1. Hf2ZrIr9 (P4/mmm), Ta substituting for Hf, 1 in 4: DFT (LDA) electronic density of states near the Fermi level (within about 0.4 eV) 0.684 states/eV per atom
2. tetragonal Sc2PtPd (P4/mmm), Lu_Sc, substituted fraction x = 1/16: DFT-HSE06 electronic density of states near the Fermi level (within about 0.4 eV) 0.475 states/eV per atom
3. orthorhombic FeIrB (Fdd2), Vac_B[0], periodic cell with 24 atoms: r2SCAN+rVV10 electronic density of states near the Fermi level (within about 0.4 eV) 0.521 states/eV per atom, spin polarization near the Fermi level -48.26 %, net spin magnetic moment per cell 24.35 Bohr magnetons, maximum site-projected spin moment 3.168 Bohr magnetons
4. Zr3InN (Cmcm): LAK electronic density of states near the Fermi level (within about 0.4 eV) 0.501 states/eV per atom
5. Pd2B (Pnnm), Ga substituting for Pd, 1 in 16: DFT-r2SCAN electronic density of states near the Fermi level (within about 0.4 eV) 0.230 states/eV per atom
6. PtPd3 (I4/mmm), neutral H interstitial, 32-atom cell: DFT-PBEsol electronic density of states near the Fermi level (within about 0.4 eV) 1.584 states/eV per atom
7. trigonal HfZrCN (P3m1), Cl_N (site 1 of 3), substituted fraction x = 1/9: DFT-HSE06 electronic density of states near the Fermi level (within about 0.4 eV) 0.214 states/eV per atom
8. orthorhombic Co2Zn2SnGe (Amm2): vdW-DF-cx electronic density of states near the Fermi level (within about 0.4 eV) 0.623 states/eV per atom